First-principles data

MnFe2F8 (I-42m, #121) | CHGNet 0.3.0 (machine-learned potential) (remark: not the ground state) | lowest q = 0 optical phonon frequency ν_opt (minus sign if imaginary): 13.85 cm^-1